First-principles data

[r2SCAN+U+rVV10] Cl₉Cr₂RbTl₃ (space group #164): electron occupation of the 4p subshell per rubidium atom = 6.0, VBM-referenced center of mass of the occupied Rb 4p partial DOS = -10.91 eV, electron occupation of the 6s subshell per thallium atom = 2.0, VBM-referenced center of mass of the occupied Tl 6s partial DOS = -4.84 eV, electron occupation of the 6p subshell per thallium atom = 0.7, electron occupation of the 3d subshell per chromium atom = 4.5
[DFT-r2SCAN] Ba2RhZn2 (space group C2/m): bare intraband plasma frequency ħω_p = 2.64 eV, lowest of the three principal unscreened plasma energies = 2.42 eV, first (lowest) plasmon energy = 8.93 eV, plasmonic quality factor −ε_1/ε_2 at 633 nm = 0.17, solar absorptance of an opaque sample = 44 %, visible light transmission (VLT) through a 10 nm film = 30 %
[r2SCAN shifted to the HSE06 gap] Cm2SeF4 (space group R-3m): refractive index in the long-wavelength limit = 2.05, clamped-ion dielectric permittivity ε(∞) = 4.22, 589 nm refractive index = 2.10, birefringence Δn at long wavelengths = 0.006, refractive-index anisotropy at 589 nm = 0.005, Abbe number V_d = 29
[DFT-r2SCAN] Ga₄In₂Sn (space group #65): Fermi-level density of states g(E_F) in the presence of SOC = 0.41 per eV per atom